{"compound": "Si₄O₅N₂/Si(001) stack", "system": "Si dangling bond (backed by three Si, a model of the Pb1 centre) with P in place of the Si (charge 0; 0.9 Å into the Si from the interface; nearest its centre are P at 0.0 Å, Si at 2.2 Å and Si at 2.3 Å) in a stack", "method": "PBEsol on HSE06 geometries", "remark": "atoms' shifts narrowly missed their lab check; one small model of the interface", "initial-state contribution to the defect-induced Si 2p binding-energy shift of an atom 2.2 Å from the defect's center [eV]": 0.30, "initial-state Si 2p BE shift due to the defect for the atom with the lower of 2 distinct values 2.3 Å from its center [eV]": 0.31, "initial-state contribution to the defect-induced Si 2p binding-energy shift ΔEB of an individual atom 2.3 Å from the defect center (algebraically higher of 2 distinct shifts at that distance) [eV]": 0.40, "initial-state contribution to the defect-induced O 1s binding-energy shift of an atom 3.0 Å from the defect's center [eV]": -0.05, "initial-state contribution to the defect-induced O 1s binding-energy shift of an atom 3.1 Å from the defect's center [eV]": 0.06, "initial-state contribution to the defect-induced O 1s binding-energy shift of an atom 3.2 Å from the defect's center [eV]": 0.08}
{"compound": "Al₂O₃/Si(001) stack", "system": "Si dangling bond (backed by two Si and one O) with P in place of the Si (charge -1; spin moment 1 μB; 0.8 Å into the Si from the interface; nearest its centre are P at 0.0 Å, Si at 2.2 Å and Si at 2.2 Å) in a stack", "method": "PBEsol on HSE06 geometries", "remark": "atoms' shifts narrowly missed their lab check; one small model of the interface; includes a wider rearrangement of the stack", "initial-state Si 2p BE shift due to the defect for the atom with the lower of 2 distinct values 2.2 Å from its center [eV]": 0.22, "initial-state contribution to the defect-induced Si 2p binding-energy shift ΔEB of an individual atom 2.2 Å from the defect center (algebraically higher of 2 distinct shifts at that distance) [eV]": 0.28, "initial-state contribution to the defect-induced O 1s binding-energy shift of an atom 3.0 Å from the defect's center [eV]": -1.17, "initial-state contribution to the defect-induced O 1s binding-energy shift of an atom 3.2 Å from the defect's center [eV]": 0.10, "initial-state contribution to the defect-induced Al 2p binding-energy shift of an atom 3.2 Å from the defect's center [eV]": -0.25, "change in Si 2p binding energy on introducing the defect (initial-state model, 2-atom average at 3.3 Å from the defect centre) [eV]": -0.14}
{"compound": "SiO₂ on (112̄0)-oriented SiC (4H polytype)", "system": "O vacancy (charge 0; 4.4 Å into the amorphous SiO2 from the interface; nearest its centre are Si at 1.3 Å, Si at 1.3 Å and O at 2.0 Å) in a stack", "method": "PBEsol on HSE06 geometries", "remark": "atoms' shifts narrowly missed their lab check; one small model of the interface", "change in Si 2p binding energy on introducing the defect (initial-state model, 2-atom average at 1.3 Å from the defect centre) [eV]": -0.04, "initial-state contribution to the defect-induced O 1s binding-energy shift of an atom 2.0 Å from the defect's center [eV]": 0.13, "initial-state O 1s BE shift due to the defect for the atom with the lower of 2 distinct values 2.3 Å from its center [eV]": 0.08, "initial-state contribution to the defect-induced O 1s binding-energy shift ΔEB of an individual atom 2.3 Å from the defect center (algebraically higher of 2 distinct shifts at that distance) [eV]": 0.22, "initial-state contribution to the defect-induced O 1s binding-energy shift of an atom 2.4 Å from the defect's center [eV]": 0.03, "initial-state contribution to the defect-induced O 1s binding-energy shift of an atom 2.6 Å from the defect's center [eV]": -0.02}
{"compound": "Al₂O₃/SiO₂ bilayer on (001) silicon", "system": "Si dangling bond (backed by three Si) (charge -1; 0.2 Å into the Si from the Si/SiO2 interface at the channel's upper face; nearest its centre are Si at 0.0 Å, Si at 2.4 Å and Si at 2.4 Å) in a stack", "method": "PBEsol on HSE06 geometries", "remark": "atoms' shifts narrowly missed their lab check; one small model of the interface", "initial-state contribution to the defect-induced Si 2p binding-energy shift of an atom 0.0 Å from the defect's center [eV]": -1.06, "change in Si 2p binding energy on introducing the defect (initial-state model, 2-atom average at 2.4 Å from the defect centre) [eV]": -0.46, "initial-state contribution to the defect-induced Si 2p binding-energy shift of an atom 2.5 Å from the defect's center [eV]": -0.58, "initial-state contribution to the defect-induced O 1s binding-energy shift of an atom 3.5 Å from the defect's center [eV]": -0.49, "initial-state contribution to the defect-induced Si 2p binding-energy shift of an atom 3.7 Å from the defect's center [eV]": -0.42, "initial-state contribution to the defect-induced Si 2p binding-energy shift of an atom 3.8 Å from the defect's center [eV]": -0.40}
{"compound": "Si₂N₂O/Si(001) stack", "system": "Si dangling bond (backed by three Si) with added F (charge 0; 0.3 Å into the Si from the interface; nearest its centre are F at 0.8 Å, Si at 0.8 Å and Si at 2.7 Å) in a stack", "method": "PBEsol on HSE06 geometries", "remark": "atoms' shifts narrowly missed their lab check; one small model of the interface", "initial-state contribution to the defect-induced Si 2p binding-energy shift of an atom 0.8 Å from the defect's center [eV]": 0.86, "change in Si 2p binding energy on introducing the defect (initial-state model, 2-atom average at 2.7 Å from the defect centre) [eV]": -0.02, "initial-state contribution to the defect-induced Si 2p binding-energy shift of an atom 2.8 Å from the defect's center [eV]": -0.02, "initial-state O 1s BE shift due to the defect for the atom with the lower of 2 distinct values 3.0 Å from its center [eV]": -0.19, "initial-state contribution to the defect-induced O 1s binding-energy shift ΔEB of an individual atom 3.0 Å from the defect center (algebraically higher of 2 distinct shifts at that distance) [eV]": -0.02, "initial-state contribution to the defect-induced Si 2p binding-energy shift of an atom 3.2 Å from the defect's center [eV]": -0.06}